| Crystal | System | Method | Remark | Result |
|---|---|---|---|---|
| amorphous SiO₂ surface of 4.1 OH/nm² carrying the O-MoO₂Br* product of the MoO₂Br₂ step O-H* + MoO₂Br₂ → O-MoO₂Br* + HBr | reaction MoO2Br* + H2 → MoHO2* + HBr, cell footprint 1.45 nm² | r2SCAN+rVV10 | not checked against measurements; one patch of a glass that a learned potential made; the reference surface relaxed to a lower form; the slab has a lower form | reaction energy with the products still adsorbed, referenced to the separated reactants 1.13 eV; reaction energy from the separated reactants to the separated products 1.45 eV; energy of desorption of the volatile product 0.33 eV |
| substitutional N at the O site in a-InGaZnO with In:Ga:Zn = 2:3:1 | O site originally coordinated by two Ga at 1.94 and 2.06 Å and two In at 2.23 and 2.37 Å | HISS | a learned potential made the glass; not checked against measurements, and a related check on crystals missed; a single hole may be bound too weakly; one site in one model | correlation energy U including structural relaxation -0.87 eV |
| gaseous RhCp(C4H6) | name: (butadiene)(cyclopentadienyl)rhodium | ωB97X-D3(BJ) | - | zero-point vibrational energy (ZPVE) 4.752 eV |
| WOCl on Si-terminated tetragonal WSi₂(112) | - | rev-vdW-DF2 | - | shortest interfacial W–Si bond, adsorbate W to surface Si 2.52 Å; shortest W(adsorbate)–W(surface) bond length 3.19 Å; shortest interfacial O–Si bond, adsorbate O to surface Si 1.68 Å; tungsten–chlorine bond length in the adsorbate 2.30 Å; tungsten–oxygen bond length in the adsorbate 1.95 Å |
| gas-phase reaction V(NEtMe)4 → V(NHMe)(NEtMe)3 + C2H4 | - | r2SCAN-D4//PBE0-D3(BJ) | not checked against measurements | one-step activation enthalpy at 298 K 253.5 kJ/mol |
| the reaction Ir(hfac)(CO)2* + H* → Ir(CO)2* + Hhfac* on Ir(111) | Hhfac: hexafluoroacetylacetone (enol), hfac: hexafluoroacetylacetonate | harmonic transition-state theory on RPBE//rev-vdW-DF2 | the saddle is only one stage's, and another may be higher; DFT didn't follow the whole path | log10 of the site-normalized forward rate constant in s⁻¹ at unit coverages, 200 °C 1.4; log10 of the site-normalized forward rate constant in s⁻¹ at unit coverages, 300 °C 3.4; log10 of the site-normalized forward rate constant in s⁻¹ at unit coverages, 400 °C 4.8; lg(k_rev/s⁻¹) at 300 °C, site-normalised, unit coverages 2.3 |
| wurtzite ZnO co-doped with Na (16.7% of cation sites) and Ga (16.7% of cation sites) | stress-free, Zn₃₂Na₈Ga₈O₄₈ SQS supercell, one configuration, monodomain | DFT-LDA | the same calculation in r2SCAN+rVV10 missed its lab check; the gap is narrow, which makes responses unsure | piezoelectric charge constant d33 14.1 pm/V; piezoelectric charge constant d31 -6.7 pm/V; piezoelectric charge constant d15 -13.6 pm/V; clamped-film piezoelectric coefficient d33,f along c 6.81 pm/V |
| a-InGaZnO (In:Ga:Zn = 1:3:6) | Ga atom (bonded to 4 O; 2.58 Å from the defect) at interstitial H (charge +1; as a hydroxyl; nearest metals Zn at 2.2 Å, Zn at 2.4 Å, Zn at 2.4 Å, Ga at 2.6 Å and Zn at 2.8 Å) | LAK on r2SCAN geometries | such values missed their lab check; a learned potential made the glass; includes a lasting rearrangement of the glass | ⁷¹Ga quadrupolar coupling constant C_Q -15.8 MHz |
| gaseous SnCl3(OEt)⁺ | doublet, cation of: trichloro(ethoxo)tin | ωB97X-D3(BJ) | the ion is at best metastable | Hirshfeld atomic charge of Sn 0.70 e; lowest Hirshfeld (stockholder) charge at any one chlorine centre -0.05 e; maximum Cl partial atomic charge (Hirshfeld) -0.03 e; ethoxide ligand charge (Hirshfeld) 0.42 e; net Hirshfeld spin population at the Sn site 0.01; lowest Hirshfeld spin population on a single Cl atom 0.00 |
| face-centered cubic Ag | Sc_Ag defect | RPBE | the same calculation in PBEsol missed its lab check | relaxation volume ΔV_rel 2.8 Å^3; rate of change of formation energy with (111) in-plane biaxial tensile strain -15 meV/%; strain derivative of the defect formation energy under uniaxial tension along [100] -2 meV/% |
| non-crystalline In-Zn oxide of metal composition In:Zn = 1:2 | In atom (bonded to 6 O; 3.99 Å from the defect) at an O vacancy holding two H (charge +2; as one H on metal and a hydroxyl; the missing O was bonded to 2 In and 2 Zn; nearest metals Zn at 2.0 Å, In at 2.1 Å, In at 2.6 Å, Zn at 3.0 Å and Zn at 3.0 Å) | r2SCAN meta-GGA | not checked against measurements; a learned potential made the glass; without the cell's charged background, about 0.2 eV higher per unit of positive charge; with the core hole its sign may differ | initial-state chemical shift of the In 1s binding energy from its mean in the defect-free film -0.07 eV; initial-state In 1s core-level shift (CLS) from the same atom's binding energy in the pristine structure 0.05 eV |
| 4H-SiC | Al_C defect, 4H, hexagonal carbon site, -1 charge state, electron-phonon scattering neglected, isotropic average | PBEsol (partly with r2SCAN force constants) + T-matrix and Boltzmann transport | the same calculation in r2SCAN missed its lab check on dopants that give free carriers; the defect's scattering is probably a little low; rough, as it's largely extrapolated to long waves; from a small supercell, whose images affect the defect strongly | 300 K lattice thermal conductivity at a defect density of 1E21 cm-3 77.1 W m-1 K-1 |
| NH₂ on the 2×1 Si(100) surface, each dimer half OH- and half H-terminated, with the OH ends all on one side of the row | undissociated, 0.85 molecules/nm² | RPBE-D3//r2SCAN+rVV10 | not checked against measurements; a self-trapped state could be lower; the gap nearly closes, so it's sensitive to the cell and method; at best metastable, as a reacted form is lower in r2SCAN+rVV10; a bond of the surface opens | adsorption energy, defined as E(adsorbate/surface) − E(surface) − E(free adsorbate) -1.78 eV |
| free pair of neutral fluorine and iridium atoms | lowest-energy state found, with respect to the isolated atoms | scalar-relativistic r2SCAN | not checked against measurements; lacks spin-orbit coupling, which matters here | interatomic potential at 0.8 Å 175.6 eV; interatomic potential at 0.9 Å 103.5 eV; interatomic potential at 1 Å 60.68 eV; interatomic potential at 1.1 Å 34.16 eV; interatomic potential at 1.2 Å 17.71 eV; interatomic potential at 1.3 Å 7.721 eV |
| O_3≡Si• defect near the interface of SiO₂ on the polar faces of 4H-SiC | 4.6 Å into the amorphous SiO2 from interface 1, the Si face, (0001), of 4H-SiC against SiO2, total charge +1, reaction: Si-H + H on an anion → bare Si + H2 | r2SCAN meta-GGA | one path at one site in one model; the bonds that change differ from those named; the same calculation in HSE06 missed its lab check | forward reaction barrier 1.13 eV; ETS − EFS 0.65 eV; energy difference between final and initial states, E_f − Ei 0.48 eV |
| gaseous B(CF3)2⁻ | anion of: bis(trifluoromethyl)boron | ωB97M-V//ωB97X-D3(BJ) | a ground state's spin is unsure | spin degeneracy of the electronic ground state 3 |